## tetragonal Ag2 Al1 B1 O4 (I-4, tetragonal)
SevenNet-0 (machine-learned potential) results
single-crystal elastic constant C44: 46.71 GPa
Poisson's ratio ν_H in the Hill approximation: 0.379
aggregate compressional wave velocity V_P: 5.699 km/s
transverse sound velocity v_t of the polycrystalline aggregate: 2.517 km/s
θ_D from elastic constants: 377.2 K

## Hf3Ru2Ni (P4/mmm)
PET-OMat-S (machine-learned potential) results
single-crystal elastic constant C44: 64.46 GPa
Poisson's ratio ν_H in the Hill approximation: 0.323
aggregate compressional wave velocity V_P: 4.521 km/s
transverse sound velocity v_t of the polycrystalline aggregate: 2.310 km/s
θ_D from elastic constants: 301.3 K